* amorphous Si3N4 with 4.3 NH2 and 4.3 NH per 100 Å² of surface, Mo(CO)6 adsorbed on a full inhibitor layer of pivalic acid (bound by tBuCOOH + NH2* → C5H9O2* + NH3; 3.4 per nm²), 1.16 nm² supercell: r2SCAN+rVV10 (remark: one patch of a glass that a learned potential made; the slab has a lower form) d(C_mol···H_inh), shortest 2.69 Å, precursor Mo height above the top non-hydrogen atom of the undisturbed layer 2.9 Å, q_Bader of the adsorbed molecule -0.02 e
* Cu (111), bare, bis(cyclopentadienyl)ruthenium adsorbed on a full inhibitor layer of ethanol (bound by EtOH → C2H5O* + ½ H2; 4.7 per nm²), 1.48 nm² supercell: r2SCAN+rVV10 (remark: the inhibitors move aside, over an unknown barrier) d(C_mol···H_inh), shortest 2.58 Å, precursor Ru height above the top non-hydrogen atom of the undisturbed layer 2.5 Å, q_Bader of the adsorbed molecule 0.00 e
* amorphous SiO2 surface with an OH density of 4.1 nm⁻², W(CO)6 adsorbed on a full inhibitor layer of (dimethylamino)trimethylsilane (bound by SiMe3(NMe2) + H* → SiC3H9* + C2H7N; 2.8 per nm²), less one molecule per cell,, 1.45 nm² supercell: r2SCAN+rVV10 (remark: one patch of a glass that a learned potential made; the slab has a lower form) d(C_mol···H_inh), shortest 2.67 Å, precursor W height above the top non-hydrogen atom of the undisturbed layer 1.0 Å, q_Bader of the adsorbed molecule -0.03 e
* W (110), bare, methoxo(methyl)bis(methylcyclopentadienyl)hafnium adsorbed on a full inhibitor layer of butanal (bound by butanal → C4H7O* + ½ H2; 4.0 per nm²), less one molecule per cell,, 1.48 nm² supercell: r2SCAN+rVV10 d(C_mol···H_inh), shortest 2.47 Å, precursor Hf height above the top non-hydrogen atom of the undisturbed layer 1.3 Å, q_Bader of the adsorbed molecule 0.01 e